Computed values

formula & case & method & remark & A$_{iso}$(¹³⁹La) [MHz] & ¹³⁹La dipolar hyperfine term A$_{dip}$ (A∥ = A$_{iso}$ + 2A_dip) [MHz] \\
\hline
A-La$_{2}$O$_{3}$ & Sc$_{\mathrm{La}}$ center, charge -1, spin 1/2, about Cs symmetry, nucleus: La with 7 O at 2.32 to 2.75 Å, 3.98 Å from the atom with the most spin, mean of 2 alike & DD-PBE0 on HSE06 geometries & hardly checked against measurements for such a metal; the cell is far too small for this state; the orbital term is left out, and may be large; the isotropic part lacks core polarization & 17.8 & -0.32 \\